According to PBEsol, rhombohedral NaLaHf2O6 (sodium lanthanum hafnium oxide) (space group R3) has a formation energy of -3.37 eV/atom.
According to HSE06, tetragonal Mn2STe (space group I-42d) (remark: not the ground state) has a volume of 27.5 Å³/atom.
At the SevenNet-l3i5 (machine-learned potential) level, monoclinic TaMoCr2C2 (tantalum molybdenum chromium carbide) (space group Pm) shows a shear modulus (Hill average) of 78.09 GPa, a Young's modulus (Hill average) of 212.9 GPa, a Poisson's ratio (Hill average) of 0.363, a longitudinal speed of sound in a polycrystal of 6.170 km/s, a transverse speed of sound in a polycrystal of 2.859 km/s and an elastic Debye temperature of 421.9 K.
At the r²SCAN+rVV10 level, Sc2Rh4ZnAl (space group R-3m) shows a density of states within about 0.2 eV of the Fermi level of 0.311 states/eV per atom.
According to PET-OMat-S (machine-learned potential), rhombohedral B7As3Sb4 (space group R3) (under biaxial strain of -2.4% in the (0001) plane) has an energy relative to the unstrained cell of 17.21 meV/atom and a mean in-plane stress, positive in tension of -7.352 GPa.
According to PBEsol+DMFT, Heusler Co2FeIn has a largest lasting moment of a d shell in the paramagnet of 2.677 μB and a largest instantaneous moment of a d shell of 2.853 μB.
At the r2SCAN level, orthorhombic Ba4NiTaO8 (barium nickel tantalum oxide) (space group Cmmm) shows a magnetic moment of 0.07 μB/atom.
At the PET-MAD-S 1.6 (machine-learned potential) level, cubic Au-Zn compound AuZn5 (space group F-43m) shows a formation energy of -0.05 eV/atom.